First-principles data

When a defect pair of Zr at the Si position and F at the O position in alpha-quartz silicon(IV) oxide in P3221 (charge 0, spin 1/2, about C1 symmetry, nucleus: O with 2 Si at 1.62 Å, 3.36 Å from the atom with the most spin) is calculated with r²SCAN on HSE06 geometries (remark: this charge is never the stable one), the eQV_zz/h at the ¹⁷O nucleus is -5.38 MHz and the local spin population from Voronoi analysis is 0.071 electrons.

We ran optB88-vdW//rev-vdW-DF2 on the splitting of surface-bound SiH2Cl2 into adsorbed SiH2Cl and one chlorine adatom on the silicon-terminated (112) face of tetragonal WSi2 precovered with 6.4 bromine atoms per square nanometer (supercell area of 1.24 nm²) (remark: the same calculation in rev-vdW-DF2 missed its lab check on clean surfaces' barriers; the surface itself rearranges; an adsorbed state may be short-lived; the layer has a lower arrangement that the search missed) and found that its activation energy from the adsorbed reactant is 2.02 eV.

When the reaction SiH3Cl* → SiH3* + Cl* on Si-terminated Mo3Si(110) precovered with 5.9 I per nm² (1.35 nm² cell) is calculated with optB88-vdW//rev-vdW-DF2 (remark: the same calculation in rev-vdW-DF2 missed its lab check on clean surfaces' barriers; it binds differently on the clean surface), the transition-state destabilisation relative to the clean surface, both energies referenced to the gas (positive = less stable) is 2.39 eV.

When the second intermediate in the aqueous cleavage of the Ga-O bond of Ga(OH)2(H2O)-OSi(OH)3 (a cluster model of a silicate of Ga) by HF (3 further explicit waters, etchant at 1 mol/L, a path on which the metal first binds the new group; at this point: with the bond whole and a new group other than water on the metal) is calculated with B3LYP-D4/C-PCM, the interatomic distance r(Ga-O) for the bond to the departing group is 2.064 Å, the Ga–F bond distance (new bond) is 1.825 Å and the angle between the newly bound group and the leaving group at the reaction center is 90 °.

When the OH adsorbate on Mo(110) precovered with ethylcyclopentadienyl at an areal density of 2.3 nm⁻² (supercell area of 1.75 nm²) is calculated with r²SCAN+rVV10//rev-vdW-DF2 (remark: the same calculation in rev-vdW-DF2 missed its lab check on clean surfaces; the clean surface's cell may differ in width), the change in adsorbate binding energy from the clean surface (positive = weakened, negative = strengthened) is 0.24 eV.

We ran DFT-PBEsol on Lu2Ni2In in Cmmm (with the a axis shorter than b) (remark: not checked against measurements) and found that its Sharvin conductance per unit area through the (001) plane is 0.554 ×10¹⁵ S/m², its Sharvin conductance per unit area through the (100) plane is 0.640 ×10¹⁵ S/m², its Sharvin conductance per unit area through the (010) plane is 0.328 ×10¹⁵ S/m², its Sharvin conductance per unit area through the (110) plane is 0.636 ×10¹⁵ S/m², its Sharvin conductance per unit area through the (101) plane is 0.685 ×10¹⁵ S/m² and its Sharvin conductance per unit area through the (011) plane is 0.559 ×10¹⁵ S/m².

When the Cu monomer at an A step (square microfacet) on Pd(111) is calculated with transition-state theory on PBEsol (remark: the same calculation in r2SCAN+rVV10 missed its lab check on barriers; only a scale, as the barrier is under 3 kT), the intralayer hop rate per path on the terrace, 250 °C is 1.4e+11 s⁻¹ and the intralayer hop rate per path on the terrace, 400 °C is 2.6e+11 s⁻¹.

When the band of the bend of CH bonded to two C and Ru (mixed with the C-C stretch of CH bonded to two C and Ru; umbrella of CH3 bonded to C; the highest in wavenumber of 5 such; 2 modes per cell) at the reacting site after the step O-H* + Ru(EtCp)2 → O-Ru(EtCp)* + EtCpH on hydroxylated α-Al2O3(0001) (15.3 bridging OH/nm²) (1.4 nm² surface cell) is calculated with rev-vdW-DF2 (remark: such values missed their lab check in r2SCAN+rVV10; the product may have lower forms), the intensity-weighted harmonic frequency ΣI_iω_i/ΣI_i is 1352 1/cm.

When the reaction Co(CO)3(NO)* → Co(CO)3* + NO* on Co/Si-terminated CoSi(100) precovered with 2.6 N(CH3)2 per nm² (1.17 nm² cell) is calculated with harmonic transition-state theory on optB88-vdW//rev-vdW-DF2 (remark: the same calculation in rev-vdW-DF2 missed its lab check on clean surfaces' barriers; the layer rearranges into a higher form than its reference, and a lower one may exist; no saddle, as the path falls straight to the products; may be too fast, as any rise to the separated fragments isn't counted), the decadic logarithm of the reactive sticking coefficient at 300 °C in the absence of blocking by the layer is 0.0.

We ran ωB97M-V//ωB97X-D3(BJ) on the gas-phase abstraction from the antimony complex Sb(N(CH3)2)3 by NH2, yielding Sb(CH3NCH2)(N(CH3)2)2 and NH3 and found that its molar reaction enthalpy ΔrH at T = 298 K is -72.5 kJ mol⁻¹, its Gibbs free energy of the products relative to the reactants at 100 °C and 1 bar is -77.3 kJ mol⁻¹, its Gibbs free energy of the products relative to the reactants at 200 °C and 1 bar is -78.7 kJ mol⁻¹, its Gibbs free energy of the products relative to the reactants at 300 °C and 1 bar is -80.2 kJ mol⁻¹ and its Gibbs free energy of the products relative to the reactants at 400 °C and 1 bar is -81.7 kJ mol⁻¹.

We ran DFT-r2SCAN on a Zn atom (bonded to 4 O; 3.76 Å from the defect) at an O vacancy holding one H (charge -1; as H on metal; the missing O was bonded to 2 In and 2 Zn; nearest metals Zn at 1.8 Å, In at 1.9 Å, In at 1.9 Å, Zn at 2.5 Å and Zn at 3.1 Å) in amorphous indium gallium zinc oxide with an atomic ratio of In:Ga:Zn = 5:1:6 (remark: not checked against measurements; a learned potential made the glass; the structure isn't a minimum in HSE06; metals trap two of the electrons, and in HSE06 such forms are almost never as stable as charge +1; without the cell's charged background, about 0.2 eV higher per unit of positive charge; with the core hole its sign may differ) and found that its ΔEB(Zn 1s, initial state) with respect to the pristine-film Zn average is -0.46 eV and its initial-state Zn 1s core-level binding energy shift relative to the same atom in the defect-free structure is 0.22 eV.

When an O atom (bonded to 3 In and 1 Ga at 1.89 to 2.36 Å) in amorphous indium gallium zinc oxide with an atomic ratio of In:Ga:Zn = 3:2:1 (quenched sample no. 5, free of defects) is calculated with DFT-r2SCAN (remark: such values missed their lab check; a learned potential made the glass), the electric quadrupole coupling constant C_Q of the O-17 nucleus is 3.12 MHz and the electric field gradient asymmetry parameter is 0.44.

When a 3-atom W cluster on bare β-Si3N4(0001) (lowest form found, unreacted with the surface) is calculated with r²SCAN+rVV10 (remark: this method missed its lab check; the intact adatom is only metastable; the surface is metastable, as it has a lower form), the energy gain per atom on clustering of isolated adatoms (positive if clustering is favourable) is 0.13 eV.

When an ordered monolayer of the phosphonic acid C7H9O3P (R-PO(OH)2 → RPO3H* + ½ H2, R = benzyl) on bare Ag(111) (3.47 molecules per nm², 1 per cell) is calculated with rev-vdW-DF2, the mean number of surface anchoring bonds is 3 per molecule and the mean bonding distance between oxygen in the molecule and silver in the surface is 2.40 Å.

We ran r²SCAN+rVV10 on the reaction Zr-O + H2 → Zr-H + H-O of one molecule with one Zr-O bond in Zr2Al2O7 glass (single representative site, r(Zr–O) = 2.17 Å, 7 O on the attacked Zr, 1 Al + 2 Zr on the leaving O, angles to the bond 97°/107°) (remark: barely checked against measurements; a learned potential made the glass; other bonds change too; probably about 0.2 eV too low, to judge by coupled cluster on molecules; the search is unsure in glasses with a metal; the attacked bond doesn't fully break) and found that its E(TS) − E(free molecule) − E(empty glass) is 2.27 eV and its ΔE‡ relative to the molecule's lowest minimum beside the bond is 1.74 eV.

We ran rev-vdW-DF2 on CF3C(O)2CHC(CF3)O on Ir(100) (remark: this method missed its lab check) and found that its formation energy ΔEf with respect to gaseous H2O, CH4, HF and H2 is 8.73 eV.

We ran DFT-r2SCAN on Ba:Hf0.5Zr0.5O2 in the antipolar Pbca phase, 6.25 cation% Ba, with compensating V_O on 3.12% of O sites (in-plane cell vectors of the polar phase's (001) plane scaled by -2% biaxial strain, own orientation of lowest energy, one special quasi-random Hf15Zr15Ba2O62 cell) (remark: not checked against measurements) and found that its calculated band gap Eg (counting any defect levels) is 4.36 eV.

When Hf on Ge's site next to P on Ge's site in α-quartz GeO2 in P3121 (charge 0, spin 1/2, about C1 symmetry, nucleus: Hf with 5 O at 1.92 to 2.23 Å, part of the defect, 4.63 Å from the atom with the most spin) is calculated with r²SCAN on HSE06 geometries (remark: this charge is never the stable one), the local spin population from Voronoi analysis is 0.005 electrons.

We ran HSE06 on r²SCAN geometries on an In atom (bonded to 5 O at 2.04 to 2.29 Å) in amorphous indium-zinc oxide (5:1 In:Zn) (quenched sample no. 4, free of defects) (remark: such values missed their lab check, which had only other elements; a learned potential made the glass) and found that its ¹¹⁵In quadrupole coupling C_Q (eQV_zz/h) is -204 MHz.

We ran LAK on r²SCAN geometries on an O atom (bonded to 2 Ga and 1 Zn; 3.52 Å from the defect) at an O vacancy holding one H (charge -1; as H on metal; the missing O was bonded to 2 Ga and 2 Zn; nearest metals Zn at 1.6 Å, Ga at 1.8 Å, Ga at 2.1 Å, Zn at 2.2 Å and Ga at 3.2 Å) in amorphous gallium-zinc oxide (5:1 Ga:Zn) (remark: such values missed their lab check; a learned potential made the glass; metals trap two of the electrons) and found that its electric quadrupole coupling constant C_Q of the O-17 nucleus is -2.34 MHz.

We ran rev-vdW-DF2 on the reaction Al(C2H5)2(Cp)* → Al(C2H5)2* + (Cp)* on Al-terminated D023-ZrAl3(110) (remark: a reactant or product has no intact minimum) and found that its dTS(Al-C), breaking bond is 2.62 Å, its rigid-slab imaginary frequency at the first-order saddle point, given as a positive number is 72 1/cm, its Q_ads^TS (Bader, net) is -0.72 e and its ZPVE correction to the forward barrier height is -0.01 eV.

When a defect pair of Li at the Ga position and Fe at the Ga position in gallium mononitride (GaN) (charge -2, Cs symmetry, local vibrational mode: the 6th highest of 9, mainly a stretch of N-Li, in a phonon gap) is calculated with DFT-r2SCAN (remark: its lab check passed, but had no case like this), the harmonic frequency shift on replacing the defect's ⁷Li with ⁶Li is 26.0 1/cm and the change in harmonic vibrational frequency upon ¹⁵N labeling of one ¹⁴N located 2.05 Å from the Li of the defect is -6.8 1/cm.

We ran r²SCAN+rVV10 on Ga single atom on a free-standing 1H-WSe2 monolayer with a single O-for-Se substitution in the top Se layer (activated state for permeation through the membrane) and found that its out-of-plane position relative to the sheet center plane is 1.28 Å, its electrons lost by Ga according to Bader charge analysis is 0.67 e, its Hirshfeld-partitioned spin magnetization on Ga is 0.01 Bohr magnetons, its net spin moment is 1 Bohr magnetons, its shortest Ga-Se distance is 2.24 Å and its shortest Ga-W distance is 2.38 Å.

When near-interface N vacancy in Si2N2O/Si(001) (Δz = 0.2 Å into Si from interface 1, site with coordination 3 (all Si)) is calculated with DFT-HSE06 (remark: one site in one model; the defect moves or rebonds away from this site; this method missed its lab check), the +1/0 CTL with respect to the VBM of Si is 0.65 eV, the Ec − E(+1/0), Si is 0.47 eV, the defect level (+1/0) above EV of a-Si2N2O is 2.16 eV and the trap depth below the conduction band of amorphous Si2N2O, +1/0 transition is 2.85 eV.

When the gas-phase protolysis Si(CH3)3(N(CH3)2) + PH3 → CH3N(CH3)Si(CH3)2PH2 + CH4 is calculated with r²SCAN-D4//ωB97X-D3(BJ), the molar reaction enthalpy ΔrH at T = 298 K is -30.2 kJ mol⁻¹.

When cleavage through a sheet of Pt on Ti sites in the (100) plane of TiN in Fm-3m (2.79 Pt per nm² or 1 per 4 primitive cells of the plane, neutral cell, cut between atomic planes 2.12 Å apart, with Ti and N outermost on both sides) is calculated with r²SCAN+rVV10 on r²SCAN geometries (remark: not checked against measurements), the rigid ΔW_sep per Pt atom (doped minus pure crystal) is -1.47 eV, the maximum traction under rigid separation (estimated at the r2SCAN peak-traction opening) is 26.4 GPa and the relative shift of the maximum traction from the pure-crystal value, estimated at the opening of maximum traction in r2SCAN is -22.3 %.

When Au at the Ga position in monoclinic gallium sesquioxide (on Ga bonded to 6 O at 2.00 Å on average, magnetization 0 μB per cell at charge 0 and 1 μB per cell at charge -1) is calculated with r²SCAN + one-dimensional multiphonon theory with HSE06 coupling (remark: such values missed their lab check badly, and real capture can be far faster), the direct NMP electron capture cross section, 300 K, charge state 0 is 5.9e-17 cm².

We ran optB88-vdW//rev-vdW-DF2 on the reaction NH3* → NH2* + H* on Rh(211) precovered with 1.7 hfac per nm² (1.78 nm² cell, hfac: hexafluoroacetylacetonate) (remark: the same calculation in rev-vdW-DF2 missed its lab check on clean surfaces' barriers; the layer has a lower arrangement that the search missed; the search may have missed a lower arrangement of the layer) and found that its activation energy from the adsorbed reactant is 1.24 eV and its reverse barrier height, Eb,rev, from products at infinite separation on the surface is 1.15 eV.

We ran LC-ωPBE-D3(BJ)/SMD//B3LYP-D4 on cleavage of the Si–C bond of Si(OH)F2–CH3, a molecular model of a low-κ organosilicate dielectric, by a pair of HF molecules in water (3 additional explicit water molecules, 1 M preassociated etchant, associative pathway) (remark: this method missed its lab check; the change with temperature is unreliable; B3LYP-D4 and ωB97M-V disagree, so the saddle may be misplaced) and found that its base-10 logarithm of the per-bond Eyring rate in s⁻¹ at 80 °C and a pre-associated etchant concentration of 1 mol L⁻¹ is -10.8.

We ran DFT-HSE06 on O-vacancy defect in an a-In-Mg-O film composition of In:Mg = 5:1 (atomic) (mean of 3 O sites, each with 2 In + 2 Mg nearest neighbours) (remark: a learned potential made the glass; not checked against measurements) and found that its lowest one-hop vacancy diffusion barrier, q = +2 is 0.69 eV.

When a-La2O3/a-SiO2 interface with a nearby oxygen vacancy (1.2 Å into the amorphous SiO2 from interface 1, total charge 0, reaction: Si-Si + HF → Si-F + H-Si) is calculated with r²SCAN + harmonic transition-state theory (remark: one path at one site in one model; may include a change elsewhere in the stack; the products have a lower arrangement; only H's modes are counted; no tunnelling; not checked against measurements), the H/D KIE for the reverse step at 125 °C is 2.5 and the H/D KIE for the reverse step at 400 °C is 1.8.

We ran harmonic transition-state theory on r²SCAN+rVV10//rev-vdW-DF2 on the surface reaction HfI4* + SiH3* → HfI3* + SiH3I* on the Si-terminated HfSi(210) surface (axes b < c < a) (remark: the same calculation in rev-vdW-DF2 missed its lab check on barriers) and found that its log10 of the forward rate constant in s⁻¹ at 200 °C, per site at unit coverages is 4.8, its log10 of the forward rate constant in s⁻¹ at 300 °C, per site at unit coverages is 6.2, its log10 of the forward rate constant in s⁻¹ at 400 °C, per site at unit coverages is 7.1 and its log10(k_rev/s⁻¹) at 300 °C, per site at unit coverages is 8.1.